Calculated properties

* BaSrBeAs2 (space group Cm): hybrid DFT (HSE06) ΔE_mix vs. Cmc21 Sr2BeAs2 and Cmc21 Ba2BeAs2 9.686 meV atom⁻¹